DFT results

[DFT (r2SCAN)] InMnGaCl6 [P312, #149], AFM, alternating (10-10) planes: net magnetization = 0.00 μB/atom
[rev-vdW-DF2] NbSn3Se6Te2 [P3m1]: atomic volume = 25.8 Å3/atom
[DFT (PBEsol)] ZnTe [Pnma, #62], P = 1 GPa: electron band mass = 0.19 m₀; vs measured: ZnTe (F-43m) at ambient pressure: electron mass = 0.12 m_e (average weighted mass)
[DFT (PBEsol)] BaSi7P10 [P1], -1.6% biaxial strain in the (001) plane: atomic volume = 19.6 Å3/atom